Calculated properties

Within r2SCAN meta-GGA, tetragonal Ti₂Ru₄AlSi (space group P4/mmm) is found to have a shear modulus of 118 GPa and a Young's modulus of 304 GPa.